First-principles data

| Compound | Functional | Remark | Thermochemical threshold energy at 0 K [eV] |
|---|---|---|---|
| the gas-phase dissociative electron attachment e⁻ + PtH2 → PtH + H⁻ | CCSD(T)//ωB97X-D3(BJ) | not checked against measurements; includes a large, rough spin-orbit shift | 2.41 |
| ZrH$_2$ + O⁺ + 2e⁻ channel in the electron ionization of gas-phase Zr(O)H$_2$ | ωB97M-V//ωB97X-D3(BJ) | not checked against measurements | 21.64 |
| gas-phase dissociative electron attachment e⁻ + PtMe2 → PtMe⁻ + CH3 | B2GP-PLYP-D3(BJ)//ωB97X-D3(BJ) | not checked against measurements | 1.19 |
| gas-phase dissociative electron attachment e⁻ + B(allyl)Cl2 → B(allyl)Cl⁻ + Cl | PBE0-D3(BJ)//ωB97X-D3(BJ) | not checked against measurements | 2.86 |